First-principles data

compound; case; functional; remark; result
amorphous Al₂O₃ with 7.2 OH/nm²; "reaction EtOH → OEt* + H* (by O-H scission; EtOH = ethanol), 1.11 nm² cell"; r2SCAN+rVV10; "one patch of a glass that a learned potential made; the product is barely a minimum; the slab has a lower form"; "newly formed H-O bond length in the product 1.03 Å; newly formed O-Al bond length in the product 1.79 Å"
amorphous SiO2 with 4.1 OH per nm²; "reaction EtSH → SEt* + H* (by S-H scission, opening one of the surface's Si-O bonds; EtSH = ethanethiol), 1.45 nm² cell"; r2SCAN+rVV10; "one patch of a glass that a learned potential made; the slab has a lower form"; "newly formed H-O bond length in the product 0.97 Å; newly formed S-Si bond length in the product 2.12 Å"